First-principles data

Crystal  Symmetry  Case  Method  Result
triclinic C₂H₂BClF₃N  P1̄  P = 0.5 GPa  HSE06+D3(BJ)  computed minimum direct energy gap 6.395 eV
monoclinic Ta₃SBr₇  Cm  uniaxial strain ∥ [010]: -3%  HSE06+D3(BJ)  computed minimum direct energy gap 1.666 eV; median optical excitation energy 6.491 eV
hexagonal molybdenum(VI) sulfide (MoS₃)  P6₃  -  rSCAN  computed minimum direct energy gap 0.785 eV
tetragonal potassium sodium thallium chloride KNaTl₂Cl₈  I4̄  uniaxial [100] strain of -3%, laterally clamped  HSE06  computed minimum direct energy gap 3.443 eV
tetragonal thallium zinc tin selenide Tl₂ZnSnSe₄  I4̄2m  -  HSE06  computed minimum direct energy gap 1.145 eV; mh* (harmonic average over directions) 0.548 m_e
monoclinic ScSb₃S₃Te₃  Pm  -  HSE06+D3(BJ)  computed minimum direct energy gap 0.960 eV
CuNCO  P21/m  +1.5% biaxial strain in the (001) plane  HSE06+D3  computed minimum direct energy gap 4.654 eV; strain energy 0.247 meV/atom; average in-plane normal stress (+ tensile, − compressive) 0.276 GPa
orthorhombic barium hafnium oxide BaHf₄O₉  Pmmn  -  evGW0@r²SCAN  computed minimum direct energy gap 6.260 eV
rhombohedral NaYSSe  R3m  +4.5% [0001]/[11̄00] shear strain  DD-r²SCANH  computed minimum direct energy gap 4.332 eV; median optical excitation energy 7.480 eV
tetragonal AgAlSiO₄  I4̄  -  HSE06  computed minimum direct energy gap 4.428 eV
orthorhombic Rb₂K₂Cd₂SnSi  Amm2  -  r²SCAN+rVV10  computed minimum direct energy gap 0.490 eV
monoclinic sodium silver thallium sulfide Na₂AgTl₃S₆  C2/m  +2.25% (001) biaxial strain, out-of-plane dimension fixed  sX-LDA  computed minimum direct energy gap 0.879 eV